Ba substituting for K (12-fold site) in K8Na3Tl13 (R-3m) (1 in 8) was studied in optB88-vdW, where its mean density of states in a window of roughly ±0.4 eV centred on E$_{F}$ equals 0.344 states/eV per atom.
The (010) surface of K2VCl3F (Immm) (7.3 Å film) was studied in DFT-HSE06 (remark: not the ground state), where its electron affinity χ equals 1.4 eV.
A neutral Te-on-Au antisite in AuSn₃Te₄ (R3m) (32-atom simulation cell, with respect to the elemental phases) was studied in DFT-PBEsol, where its E$_{f}$ equals 0.5 eV.
TiNb$_{5}$CoNi$_{5}$ (Imm2, No. 44) was studied in DFT-PBEsol, where its mean density of states in a window of roughly ±0.4 eV centred on E$_{F}$ equals 1.009 states/eV per atom.
Within DFT (LDA), S substituting for Bi in MgAgBi (P4/nmm) (1 in 8) (remark: doubtful: it includes the strain energy of another functional's geometry) is found to have a substitution energy of -0.8 eV.
Within DFT-r2SCAN, Ti3NbCo8 (Cm) is found to have an a-axis length of 8.086 Å, a unit-cell parameter b of 4.668 Å and a cell parameter along the c axis of 8.088 Å.
Within PET-MAD-S 1.6 (machine-learned potential), the (11-20) surface of HfTi3C2As2 (P3m1) (8.0 Å film) is found to have a surface energy per unit area of 2.4 J m⁻².
Within DFT-PBEsol, the Hf$_{2}$Zr$_{2}$C$_{3}$(001) surface (P$\bar{1}$, No. 2) (slab thickness = 16.8 Å) is found to have a surface energy per unit area of 2.2 J m⁻².
A (100) film of Mg2TaN3 (about 10 Å thick ({11-20} on the underlying hexagonal axes)) was studied in DFT-r2SCAN, where its VBM depth below vacuum equals 4.9 eV.
The V$_{\mathrm{F}}^{0}$ defect in cubic rubidium nickel trifluoride (30-atom supercell) was studied in DFT-HSE06, where its theoretical largest energy gap near the Fermi level equals 1.957 eV, its theoretical HOMO-LUMO gap equals 0.635 eV, its total magnetic moment per cell equals 1 Bohr magnetons and its largest single-site spin moment (m$_{max}$) equals 1.789 Bohr magnetons.
Within DFT (LDA), the Sn$_{\mathrm{Si}}^{0}$ defect (site 5 of 12) in Sn$_{3}$GeSi$_{12}$ (Cm, No. 8) (pure-element reservoirs, 32-atom supercell) (remark: doubtful: it includes the strain energy of another functional's geometry) is found to have an E$_{f}$ of 0.5 eV.
Within r²SCAN+SOC, a nanosheet of Nb$_{2}$CSe$_{2}$ is found to have a work function Φ of 5.2 eV.